amorphous HfO<sub>2</sub> with 6.7 OH per 100 Å² of surface, reaction O-H* + HfCl4 → O-HfCl3* + HCl at a full inhibitor layer of aniline (bound by aniline + OH* → C6H6N* + H2O; 4.2 per nm²), less one molecule per cell,, lateral cell area 1.19 nm², under 10 Pa of gas | transition-state theory on HSE06-D3(BJ)//r²SCAN+rVV10 (remark: not checked against measurements; from a constrained structure, not a true saddle; one patch of a glass that a learned potential made; the top may be a constrained point on the way into the layer; with estimated vibrations) | Arrhenius activation energy at 250 °C, relative to the adsorbed state 0.41 eV | log10 of the first-order rate constant for reaction of the adsorbed species, in s⁻¹, at 250 °C 9.5 | log10 of the reactive sticking probability at 250 °C -0.8
bare Co(0001), reaction MoCl5 → MoCl5* (between the inhibitors) at a full inhibitor layer of acetic acid (bound by AcOH → C2H3O2* + ½ H2; 6.8 per nm²), less one molecule per cell,, 1.47 nm² cell, gas at 10 Pa | transition-state theory on optB88-vdW//r²SCAN+rVV10 (remark: not checked against measurements; from a constrained structure, not a true saddle; the adsorbed precursor is ionized, so this holds only at about one per cell; the inhibitors move aside, over an unknown barrier; the top may be a constrained point on the way into the layer; with estimated vibrations) | Arrhenius activation energy at 400 °C, relative to the adsorbed state 0.24 eV | log10 of the first-order rate constant for reaction of the adsorbed species, in s⁻¹, at 400 °C 10.4 | base-10 logarithm of the per-site forward rate in s⁻¹ at 400 °C, assuming no reverse reaction 4.1
bare (110) face of molybdenum, reaction Mo(CO)6 → Mo(CO)5* + CO*, lateral cell area 1.12 nm², under 10 Pa of gas | transition-state theory on optB88-vdW//r²SCAN+rVV10 (remark: r2SCAN+rVV10 missed its lab check on sticking probabilities; a higher saddle may lie on the way; the adsorbed molecule has a nearly broken bond) | Arrhenius activation energy at 250 °C, relative to the adsorbed state 0.18 eV | log10 of the first-order rate constant for reaction of the adsorbed species, in s⁻¹, at 250 °C 10.8
Si<sub>0.5</sub>Ge<sub>0.5</sub>(100)-(2×1):H (1 H per dimer atom), reaction Ge2H6 → GeH2(GeH3)* + H* (opening one of the surface's Si-Ge bonds), lateral cell area 1.22 nm², under 10 Pa of gas | transition-state theory on rev-vdW-DF2//r²SCAN+rVV10 (remark: this method missed its lab check on sticking probabilities; one random arrangement of the alloy; with estimated vibrations) | Arrhenius activation energy at 250 °C, relative to the adsorbed state 1.79 eV | log10 of the first-order rate constant for reaction of the adsorbed species, in s⁻¹, at 250 °C -4.5 | log10 of the reverse rate constant in s⁻¹ at 250 °C -6.2 | log10 of the reactive sticking probability at 250 °C -18.0
AlN(0001) with every outermost Al atom capped, 75% by NH<sub>2</sub> and 25% by NH<sub>3</sub>, reaction N-H* + MoCp2H2 → N-MoH2(C5H5)* + CpH (MoCp2H2 = bis(cyclopentadienyl)dihydridomolybdenum), lateral cell area 1.00 nm², under 10 Pa of gas | transition-state theory on HSE06-D3(BJ)//r²SCAN+rVV10 (remark: r2SCAN+rVV10 missed its lab check on sticking probabilities; the polar slab has an unscreened field) | Arrhenius activation energy at 250 °C, relative to the adsorbed state 3.43 eV | log10 of the first-order rate constant for reaction of the adsorbed species, in s⁻¹, at 250 °C -20.5 | log10 of the reactive sticking probability at 250 °C -31.3
bare (0001) face of ruthenium, reaction CoCp(CO)2 → Co(C5H5)(CO)* + CO* (CoCp(CO)2 = dicarbonyl(cyclopentadienyl)cobalt) at a full inhibitor layer of aniline (bound by aniline → C6H6N* + ½ H2; 1.9 per nm²), less one molecule per cell,, lateral cell area 1.57 nm², under 10 Pa of gas | transition-state theory on rev-vdW-DF2//r²SCAN+rVV10 (remark: not checked against measurements; with estimated vibrations) | Arrhenius activation energy at 250 °C, relative to the adsorbed state 0.51 eV | log10 of the first-order rate constant for reaction of the adsorbed species, in s⁻¹, at 250 °C 8.1 | log10 of the reverse rate constant in s⁻¹ at 250 °C 4.8 | base-10 logarithm of the per-site forward rate in s⁻¹ at 250 °C, assuming no reverse reaction 4.2
amorphous Si3N4 with 4.3 NH2 and 4.3 NH per nm², reaction [CH3O3S]* + Mo(CO)6 → [CH3O3S]Mo(CO)5* + CO at a full inhibitor layer of methanesulfonic acid (bound by MeSO3H + NH2* → CH3SO3* + NH3; 3.4 per nm²), less one molecule per cell,, 1.16 nm² cell, gas at 10 Pa | transition-state theory on HSE06-D3(BJ)//r²SCAN+rVV10 (remark: not checked against measurements; its edge-sharing tetrahedra may be unusually reactive; one patch of a glass that a learned potential made; the slab has a lower form; with estimated vibrations) | Arrhenius activation energy at 250 °C, relative to the adsorbed state 1.65 eV | log10 of the first-order rate constant for reaction of the adsorbed species, in s⁻¹, at 250 °C -3.1 | log10 of the reverse rate constant in s⁻¹ at 250 °C 9.8 | log10 of the reactive sticking probability at 250 °C -13.1
a-SiO<sub>2</sub> substrate with 4.1 Si-CH<sub>3</sub> sites per square nanometre, reaction Ru(tmm)(CO)3 → Ru(tmm)(CO)2* + CO (Ru(tmm)(CO)3 = tricarbonyl(trimethylenemethane)ruthenium), lateral cell area 1.45 nm², under 10 Pa of gas | transition-state theory on rev-vdW-DF2//r²SCAN+rVV10 (remark: this method missed its lab check on sticking probabilities; may include the release of crowding strain; one patch of a glass that a learned potential made; the saddle may be that of another motion; the slab may have a lower form) | Arrhenius activation energy at 250 °C, relative to the adsorbed state 1.83 eV | log10 of the first-order rate constant for reaction of the adsorbed species, in s⁻¹, at 250 °C -2.8 | log10 of the reverse rate constant in s⁻¹ at 250 °C 9.3 | log10 of the reactive sticking probability at 250 °C -16.1